When an In atom (bonded to 5 O; 2.77 Å from the defect) at an O vacancy (charge 0; the missing O was bonded to 1 In, 1 Ga and 1 Zn; nearest metals Ga at 1.4 Å, Zn at 1.5 Å, In at 2.8 Å, Ga at 3.3 Å and Zn at 3.5 Å) in amorphous In-Ga-Zn oxide (In:Ga:Zn = 1:1:4) is calculated with r²SCAN (remark: such values missed their lab check, which had only other elements; a learned potential made the glass), the QCC C_Q for In-115 is -104 MHz and the asymmetry parameter η of the electric field gradient tensor is 0.39.

When the reaction C5HF6O2* + H2 → Hhfac + H* at a full inhibitor layer of hexafluoroacetylacetone (enol) (bound by Hhfac + NH2* → C5HO2F6* + NH3; 1.7 per nm²) on a-Si3N4 slab terminated by NH2 (4.3 nm⁻²) and NH (4.3 nm⁻²) (supercell area of 1.16 nm²) is calculated with r2SCAN+rVV10 (remark: one patch of a glass that a learned potential made; the slab has a lower form), the H–O separation at the saddle point for the bond that forms is 1.37 Å, the H–Si separation at the saddle point for the bond that forms is 1.71 Å, the H-H separation in the transition state, bond broken in the reaction is 0.88 Å, the d_TS(O–Si) of the bond cleaved in the reaction is 1.91 Å, the lower limit of the transition-state imaginary frequency is 531 cm-1 and the zero-point vibrational energy (ZPVE) correction to the transition-state energy vs separated reactants is 0.16 eV.

When gaseous CrO2(NH2)2 (name: diamidodioxochromium) is calculated with PBE0-D3(BJ)//ωB97X-D3(BJ) (remark: not checked against measurements; the double hybrid and the other functionals disagree), the anion vertical electron detachment energy (VEDE) is 3.03 eV.

We ran PBEsol on r2SCAN geometries on an extra Al atom in densified amorphous SiO2 (mean over cells' lowest sites) (remark: not checked against measurements; the glass is a bond-switching model) and found that its (3+/+) CTL above the VBM is 1.64 eV and its (+/0) CTL above the VBM is 4.10 eV.

We ran ωB97M-V//r2SCAN+rVV10 on the reaction [CH3S]* + Hf(NMe2)4 → NMe2* + [CH3S]Hf(NMe2)3 (Hf(NMe2)4 = tetrakis(dimethylamido)hafnium) at a full inhibitor layer of methanethiol (bound by MeSH + OH* → CH3S* + H2O; 3.3 per nm²) on amorphous HfO2 film surface with an areal OH density of 6.7/nm² (supercell area of 1.19 nm²) (remark: not checked against measurements; one patch of a glass that a learned potential made) and found that its reaction energy with the products still adsorbed, referenced to the separated reactants is -1.06 eV.

We ran ωB97M-V/SMD//B3LYP-D4 on the TS2 structure for aqueous-phase Si–O scission of SiF3-OSi(OSiH3)3 (a molecular model of SiO2) by the HF2⁻ anion (3 further explicit waters, etchant at 1 mol/L, associative path; at this point: Si-F forms and H transfer) and found that its Wiberg bond index of the Si–O bond to the leaving group is 0.61, its q_IAO(central Si) is 2.03 e, its partial charge on the leaving oxygen from intrinsic atomic orbital analysis is -1.00 e and its Wiberg bond order of the Si–F bond being formed is 0.06.

When the reaction WI4* → WI3* + I* on Si-terminated tetragonal WSi2(112) is calculated with optB88-vdW//rev-vdW-DF2 (remark: this method puts whole depositions too far uphill; the surface itself rearranges), the ΔE_r (each adsorbed species calculated separately) is -1.70 eV.

When interstitial Na at the coherent twin boundary on (111) in BAs [F-43m] (a rotation twin, charge +1) is calculated with PBEsol on r2SCAN geometries (remark: not checked against measurements), the minimum segregation energy over sites in the planar fault, for the side of the polar fault on which the defect has the lower energy, negative if bound to the fault is -0.679 eV.

When a N atom occupying an O lattice site paired with a C atom occupying an O lattice site in α-Al2O3 (charge +3, C1 symmetry, atom: the defect's C, with 1 N, 1 O and 2 Al as neighbours) is calculated with r²SCAN, the on-site force constant along the stiffest axis (all other atoms fixed) is 58.0 eV/Å², the self-force constant along the middle principal axis with the rest of the lattice frozen is 22.1 eV/Å² and the on-site IFC (softest axis, other atoms fixed) is 10.3 eV/Å².

We ran LAK with a full core hole on r2SCAN geometries on an O atom (neighbours Zn at 1.92 Å (which has 4 O), Zn at 1.96 Å (4 O), In at 2.27 Å (5 O), In at 2.27 Å (6 O); 2.49 Å from the defect) at an O vacancy (charge +2; the missing O was bonded to 2 In and 1 Zn; nearest metals In at 2.2 Å, Zn at 2.5 Å, Ga at 2.9 Å, In at 3.4 Å and Zn at 3.5 Å) in amorphous InGaZnO4 (cooled at 3 K/ps) (1 eV broadening, energy scale calibrated to ZnO's measured peak) (remark: such values missed their lab check; a learned potential made the glass) and found that its X-ray absorption onset E_onset at the O K edge (0.25 Mb criterion) is 531.31 eV, its O K-edge XAS intensity-weighted average energy (IWAE, 528–548 eV) is 538.52 eV, its energy of the 1st of 4 peaks in the oxygen K-edge X-ray absorption spectrum is 532.2 eV, its absorption peak position E_peak at the O K edge (peak 2 of 4) is 534.9 eV, its energy of the 3rd of 4 absorption maxima at the oxygen K edge is 539.0 eV and its X-ray absorption peak energy E_p (O K edge, 4th of 4 peaks) is 542.2 eV.

When the reaction Ru(Cp)* + O* → Ru* + cyclo[CH(O)CHCHCHCH]* on Ru(10-11) is calculated with harmonic transition-state theory on r2SCAN+rVV10//rev-vdW-DF2 (remark: the same calculation in rev-vdW-DF2 missed its lab check on barriers; the path may rise further; a lower path, on which other bonds change too, may exist; only an estimate, as no saddle converged), the log10(k_f/s⁻¹) at 200 °C, per site at unit coverages is -14.9, the log10(k_f/s⁻¹) at 300 °C, per site at unit coverages is -10.3, the log10(k_f/s⁻¹) at 400 °C, per site at unit coverages is -7.1 and the log10(k_rev/s⁻¹) at 300 °C, per site at unit coverages is 0.8.

We ran a collision-limit estimate on PBE0-D3(BJ) on the gas-phase reaction MoO2Et2 → MoO2Et + Et (remark: not checked against measurements) and found that its log10 of an upper bound on the high-pressure rate constant in s⁻¹ at 200 °C is -8.7, its log10 of an upper bound on the high-pressure rate constant in s⁻¹ at 300 °C is -3.8 and its log10 of an upper bound on the high-pressure rate constant in s⁻¹ at 400 °C is -0.3.

We ran HSE06 ΔSCF on r2SCAN+rVV10 geometries on a C atom (in C4H13N2Si; bonded to 3 H and N; C-N 1.45 Å) of reacted SiH(NMe2)3 (split into C4H13N2Si (on Si) and C2H6N (on Si)) on bare Si(100), with buckled dimers (p(2×2)) (coverage 0.85 per nm²) (remark: not checked against measurements; other products may be lower) and found that its ΔE_B(C 1s) relative to gas-phase 3DMAS (C bound to 3 H and N) is -0.21 eV.

We ran r²SCAN on an O atom (bonded to 2 In and 1 Ga; 3.18 Å from the defect) at an O vacancy (charge 0; the missing O was bonded to 2 Ga and 1 Zn; nearest metals Ga at 1.4 Å, Ga at 1.5 Å, Zn at 2.1 Å, Ga at 2.8 Å and Ga at 3.7 Å) in amorphous multicomponent oxide with In, Ga and Zn cations in a mole ratio of 2:1:1 (remark: not checked against measurements; a learned potential made the glass; with the core hole its sign may differ) and found that its O 1s binding energy shift without final-state effects, relative to the O average in the defect-free film is -0.25 eV and its O 1s binding energy shift without final-state effects, relative to the same atom in the absence of the defect is -0.27 eV.

When the gas-phase dissociative electron attachment e⁻ + Co(NMe2)2 → Co(NMe2) + NMe2⁻ is calculated with ωB97M-V//ωB97X-D3(BJ) (remark: not checked against measurements; a ground state's spin is unsure; spin-contaminated), the reaction threshold energy from thermochemistry at 0 K is 2.39 eV.

When the wet-etch step in which HF and H3O⁺ in water jointly break the V-O bond of the V2O5 cluster model VO(OH)2-OVO(OH)2 (microsolvated by 3 additional H2O, c(preassociated etchant) = 1 mol/L, entering ligand first adds to the metal center) is calculated with ωB97M-V/SMD//B3LYP-D4 (remark: this method missed its lab check; includes the metal's uptake of water; the metal may hold too few waters; forms with a further bridge, which can be much lower, were left out), the product complex (PC) electronic energy relative to infinitely separated reactants is -56.8 kJ mol⁻¹.

When a 5-layer stack of BN in Ab Ba Cb Ba Ab stacking (sites labeled bottom to top, uppercase for anions and lowercase for cations) is calculated with optB86b-vdW (remark: not checked against measurements), the in-plane lattice parameter a constrained to the monolayer value is 2.510 Å, the layer-layer binding energy per vdW interface is 25.44 meV/Å^2, the potential step ΔV (upper minus lower vacuum) is 0.0 mV and the vertical 2D polarization (up is positive) is 0.000 pC/m.

We ran optB88-vdW//r2SCAN+rVV10 on the reaction CoCp2 → Co(C5H5)* + C5H5* (CoCp2 = bis(cyclopentadienyl)cobalt) at a full inhibitor layer of aniline (bound by aniline → C6H6N* + ½ H2; 2.0 per nm²), less one molecule per cell, on bare cobalt(0001) (supercell area of 1.47 nm²) (remark: not checked against measurements; from a constrained structure, not a true saddle) and found that its TS energy relative to separated reactants is -0.41 eV, its reaction barrier from the adsorbed state is 0.77 eV and its change in transition-state energy due to the inhibitor (inhibited − uninhibited, most favorable site on each) is 0.42 eV.

When Mn hopping between interstitial positions in Ta [Im-3m] is calculated with r²SCAN (remark: this method missed its lab check; a lower path may be missing), the maximum saddle-point energy along the path, referenced to the guest atom on a substitutional site is 3.14 eV.

When initially bare rutile TiO2(110), after adsorbing 0.9 HF per nm² (1.15 nm² cell) is calculated with rev-vdW-DF2//r2SCAN+rVV10 (remark: sensitive to the slab's thickness), the modification-induced vacuum level shift, measured against the potential deep inside the slab is 0.00 eV.

We ran r2SCAN + Boltzmann transport with a constant mean free path on InTi2N [P6_3/mmc] (geometry optimized at the r²SCAN level) (remark: this method missed its lab check) and found that its 295 K Hall concentration (unsigned, from the mean Hall coefficient) is 1.82 ×10²² cm⁻³ and its Hall-effect mobility at 295 K per nm of carrier mean free path is 2.06 cm²/Vs.

When the B_Ni substitutional defect in the first atomic layer of the Ni-terminated δ-Ni2Si(100) surface (c > a > b cell setting) is calculated with rev-vdW-DF2, the B height above the topmost atoms of the clean surface is -0.57 Å, the distance of B from the ideal lattice position is 0.61 Å, the d_min(B–Ni) is 1.98 Å, the d_min(B–Si) is 2.17 Å, the B Bader charge is -0.44 e and the maximum displacement of the host atoms is 0.20 Å.

When the reactant complex of the gas-phase ligand exchange VOCl3 + Al(CH3)3 → VO(CH3)Cl2 + Al(CH3)2Cl (singlet) is calculated with ωB97X-D3(BJ), the molar entropy at 298 K and 1 bar referenced to the isolated reactants is -191.1 J/(mol K), the V···Al separation in the additional bonding contact between the reactants is 2.75 Å, the Mayer bond order (MBO) of the additional V–Al bond linking the reactants is 0.14, the O···Al separation in the additional bonding contact between the reactants is 1.88 Å, the Mayer bond order (MBO) of the additional O–Al bond linking the reactants is 0.57 and the q_Hirshfeld (first reactant fragment) is -0.21 e.

When interstitial H near the a-HfO2/a-InGaZn4O7 interface (on the a-InGaZn4O7 side, 1.6 Å from interface 2, bonds: 1 O at charge +1, 1 Hf and 2 Zn at charge -1) is calculated with HISS (remark: one site in one model; shallow levels aren't counted), the stable charge state q for any E_F in the a-InGaZn4O7 gap is 1 e.